According to harmonic transition-state theory on optB88-vdW//rev-vdW-DF2, the decomposition of chemisorbed or physisorbed CH3CH2CH2CH2 to surface-bound CH3CH2CH2CH and H on N/Ti-terminated TiN(100) (remark: the same calculation in rev-vdW-DF2 missed its lab check on barriers) has a log10 of the forward rate constant in s⁻¹ at 200 °C of -8.4, a log10 of the forward rate constant in s⁻¹ at 300 °C of -4.7, a log10 of the forward rate constant in s⁻¹ at 400 °C of -2.1 and a 300 °C reverse rate constant per site at unit coverages, log10(k/s⁻¹) of 7.1.
According to DD-r2SCAN, an O-site vacancy (VO) in m-hafnium(IV) oxide (oxygen site having 4 hafnium neighbours, mean distance 2.20 Å, excess of spin-up over spin-down worth 1 μB at charge -1 and 2 μB at charge -2) (remark: the spin is unsure; the host also self-traps holes; such values missed their lab check) has an emission FWHM at 0 K for hole capture in charge state -2 of 0.45 eV.
At the PBEsol level, Mg_3/α-Al2O3(0001) (clean surface) (lowest-energy isomer identified, without surface reaction) (remark: the same calculation in r2SCAN+rVV10 missed its lab check) shows an Eb/n relative to isolated adatoms (positive = attractive) of 0.42 eV, a binding energy of one atom to the rest of the adsorbed cluster, relative to an isolated adatom (positive if bound) of 1.33 eV, an energy per metal atom referenced to the bulk phase of the metal of 0.00 eV and an average binding energy per atom of the supported cluster, free-atom reference (positive = bound) of 1.71 eV.
At the r2SCAN molecular dynamics level, the recoil ejection of F from the surface of Si(111), with one H on each top Si atom, then modified (H replaced by F: 7.8 per nm²) (kick along the outward normal to the F atom, which has 1 F-Si bond to the surface and is outermost, 1.15 nm² cell at 0 K) (remark: this method missed its lab check on differences between elements' cohesive energies; from the kinematics of one elastic head-on hit from behind, so not a sputtering threshold) shows a lowest helium ion kinetic energy that can impart the threshold recoil of 11.6 eV, a lowest neon ion kinetic energy that can impart the threshold recoil of 6.68 eV, a lowest argon ion kinetic energy that can impart the threshold recoil of 7.63 eV, a lowest krypton ion kinetic energy that can impart the threshold recoil of 11.1 eV, a lowest xenon ion kinetic energy that can impart the threshold recoil of 15.1 eV and a lowest primary electron energy able to impart the threshold recoil of 54.8 keV.
According to scalar-relativistic Hartree-Fock, the isolated neutral Ga–Cs diatomic system (energies in the center-of-mass system, collision at zero impact parameter, lowest state found) (remark: not checked against measurements) has a distance of closest approach at 1 eV of 2.582 Å, a distance of closest approach at 3 eV of 2.259 Å, a distance of closest approach at 10 eV of 1.861 Å, a distance of closest approach at 30 eV of 1.514 Å, a distance of closest approach at 100 eV of 1.168 Å and a distance of closest approach at 300 eV of 0.905 Å.
At the r2SCAN level, the Ti_Al–C_Ni pair with C off-center in nickel monoaluminide (NiAl) in #221 (CsCl-type structure, 108-site supercell, pair separation 4.54 Å, lattice-site separation 4.75 Å, no shared host neighbors, C coordinated by 1 Ni and 4 Al) shows a relaxation volume change ΔV_rel on pairing of 0.1 Å³, a largest shift in position of any host atom of 0.22 Å, a QTAIM atomic charge q(Ti) of 1.38 e, a shortest Ti-Ni interatomic distance of 2.46 Å, an off-center displacement of Ti of 0.01 Å and a QTAIM atomic charge q(C) of -2.42 e.
At the transition-state theory on r2SCAN-D4//PBE0-D3(BJ) level, the gas-phase reaction Zr(NMe2)3(NiPr2) → ZrH(NMe2)3 + iPrN=CMe2 (remark: not checked against measurements; the saddle lies below the separated products) shows a log10 of the first-order rate coefficient at the high-pressure limit, in s⁻¹, at 200 °C of -3.9, a log10 of the first-order rate coefficient at the high-pressure limit, in s⁻¹, at 300 °C of -0.9 and a log10 of the first-order rate coefficient at the high-pressure limit, in s⁻¹, at 400 °C of 1.2.
At the ωB97M-V//ωB97X-D3(BJ) level, gaseous HfCp2(OH) (name: bis(cyclopentadienyl)(hydroxo)hafnium) (remark: not checked against measurements) shows an ionisation energy (vertical) of 5.53 eV and an adiabatic IE of 5.46 eV.
According to PBE0-D3(BJ), the gas-phase reaction Si(nPr)(NMe2)3 → SiH(NMe2)3 + propene has an absolute value of the TS imaginary frequency of 443 1/cm, a length of the C-H bond being cleaved at the first-order saddle point of 1.845 Å, a length of the Si-C bond being cleaved at the first-order saddle point of 2.267 Å and a transition-state Si-H bond length (bond being formed) of 1.576 Å.
At the ωB97M-V/SMD//B3LYP-D4 level, the aqueous cleavage of the Si-O bond of SiH3-OH by HF2⁻ (3 further explicit waters, etchant at 1 mol/L, associative path) (remark: this method missed its lab check; no saddle was found, so a constrained structure stands in for it) shows a relative electronic energy of TS3 (Si-O scission, separated reactants set to zero) of -24.7 kJ/mol.
At the HSE06 (relaxed in HSE06) level, oxygen vacancy (V_O) in low-density amorphous InGaZnO4 (ρ = 5.24 g/cm³) (sample mean, EF at the conduction-band edge, referenced to ½O2) (remark: a learned potential made the glass; not checked against measurements) shows an E_form (q = +2, most stable site) of 2.45 eV and an E_form (q = 0, most stable site) of 2.36 eV.
According to PBE0-D3(BJ), the gas-phase reaction Fe(CO)4(PH3) → Fe(CO)3(PH3) + CO has a Fe-C internuclear distance to the outgoing ligand in the undissociated reactant of 1.775 Å, a summed Wiberg-Mayer bond order to the departing ligand of 0.80, a relaxed force constant of the dissociating bond of 308 N/m, a Bader charge of the leaving ligand in the reactant of -0.23 e and an electronic dissociation energy to unrelaxed fragments of 241 kJ/mol.